Simulation summary

Calculations on ferrous oxide (space group C2/c, monoclinic) with r2SCAN+U yield a bulk modulus of 165 GPa. As measured, FeO (wüstite, Fm-3m) has a bulk modulus of 150 GPa (298 K, DAC XRD compression).

With r2SCAN+U, we obtain for MnScMoO4 (space group Imma) a net magnetic moment of 0.00 μB per atom.

Calculations on Fe17Ti6O32 (space group P1) with r2SCAN+U yield a shear modulus of 54 GPa and a Young's modulus of 146 GPa.

With r2SCAN+rVV10, we obtain for NbSbSe₄ (space group C2/c, monoclinic) a net magnetic moment of 0.00 μB per atom.